Computed values

A C substitutional on O next to a Mg substitutional on Hf (C_O–Mg_Hf) in m-hafnium dioxide (charge 0, spin 1, on the O site with 3 Hf at a mean 2.08 Å, about C1 symmetry, nucleus: Hf with 6 O at 2.09 to 2.18 Å and 1 C at 2.34 Å, 2.34 Å from the atom with the most spin) was studied in PBEsol on HSE06 geometries (remark: the ground state is unsure), where its site spin magnetisation (Voronoi-cell integration) equals 0.089 electrons. Within DD-PBE0 on HSE06 geometries, a Si self-interstitial (Siᵢ) in zinc-blende carborundum (3C polytype, charge +2, spin 1, about C3v symmetry, nucleus: Si with 4 C at 1.81 to 2.00 Å and 1 Si at 2.40 Å, 2.4 Å from the atom with the most spin, mean of 3 alike) (remark: the ground state is unsure; the cell is far too small for this state) is found to have a site spin magnetisation (Voronoi-cell integration) of 0.045 electrons.